Computed values

At the DFT-HSE06 level, Mg2 N4 Si1 Sn1 [I$\bar{4}$2m] (+1% [001] uniaxial strain, lateral dimensions fixed) shows an E$_{onset}$ (α = 10 μm⁻¹) of 4.680 eV, a spectral reflectance at 589 nm of 13.47 %, a 589 nm refractive index of 2.160, an imaginary part of the refractive index at 589 nm of 0.000, a 193 nm refractive index of 2.436 and an imaginary part of the refractive index at 193 nm of 1.060. At the DFT-PBEsol level, Mg4ZnSeTe4 [Cm] (+2.25% biaxial strain in the (001) plane) shows a cell volume per atom of 31 Å^3/atom. At the DFT-r2SCAN level, Cu1 Hf1 Sn1 [P$\bar{6}$2m] shows a D$_{calc}$ of 10.84 g/cm^3, an average nearest-neighbor distance ⟨d$_{NN}$⟩ of 2.701 angstrom, a cell parameter a of 6.479 angstrom, a unit-cell edge length c of 4.562 angstrom and a min. NN distance for Sn of 2.575 angstrom. At the DFT-HSE06 level, Ge1 Sb4 Se7 [P$\bar{3}$m1] (+1.5% [1$\bar{1}$00] uniaxial strain) shows a calculated electronic band gap of 0.3 eV. According to DFT-PBEsol, Ti3Co4Cu [R-3m] (remark: without LO-TO splitting) has a top zone-centre optical mode of 305 cm-1. At the DFT (LDA) level, Mg2 O6 Ti1 Zr1 [R3] (+3% biaxial strain parallel to (11$\bar{2}$0)) shows a calculated electronic band gap of 3.4 eV. According to DFT-PBEsol, Pd1 Se2 Sn6 [P$\bar{6}$2m] has a calculated electronic band gap of 0.0 eV. According to DFT-r2SCAN, Al1 Ge2 Mo2 Ni3 W1 [Pm] has a first-shell ⟨d⟩ at the Ni site of 2.613 angstrom.